We ran hybrid DFT (HSE06) on Ra2YO3Cl (P4/nmm, No. 129) and found that its computed band gap is 4.82 eV. When the hafnium antimonide HfSb (P2_13, No. 198) is calculated with DFT (r2SCAN), the computed band gap is 0.00 eV. When K3Zn2NiF9 (P-3m1) is calculated with hybrid DFT (HSE06), the computed band gap is 6.27 eV. When the sodium mercury selenide Na2HgSe2 (I4/mmm, No. 139) is calculated with hybrid DFT (HSE06), the computed band gap is 1.97 eV. When the cesium rubidium copper fluoride CsRbCuF4 (Cmcm, No. 63) is calculated with hybrid DFT (HSE06), the computed band gap is 3.72 eV. We ran hybrid DFT (HSE06) on K2CeEr2S6 (C2/m) (remark: 4f levels left out) and found that its computed band gap is 2.54 eV. When FrPtTeO6 (P312, No. 149) is calculated with hybrid DFT (HSE06), the computed band gap is 1.14 eV. We ran hybrid DFT (HSE06) on Rb3HBrCl (P2_1/m, No. 11) and found that its computed band gap is 4.38 eV. When ZnPdCl6 (P-31c) is calculated with r2SCAN+rVV10, the computed band gap is 1.65 eV. We ran DFT (r2SCAN) on epsilon-ytterbium(III) sulfide and found that its computed band gap is 0.00 eV. Experimentally, Yb2S3 (cubic) has a band gap of 2.38 eV. We ran r2SCAN+U on the zinc chromium oxide ZnCrO3 (C2/c, No. 15) and found that its computed band gap is 0.21 eV. We ran GW (G0W0@r2SCAN) on dolomite-type SrMg(CO3)2 and found that its computed band gap is 9.02 eV.